DFT results

DFT (r2SCAN) run on silica in I4₁/amd, No. 141 (remark: doubtful: it includes the strain energy of another functional's geometry) finished: energy difference ΔE with respect to the P6222 phase = 200.1 meV/atom
DFT (r2SCAN) run on Al₂NiRh in P4/mmm, No. 123, +2.4% [001] uniaxial strain, lateral dimensions fixed finished: calculated electronic band gap = 0.00 eV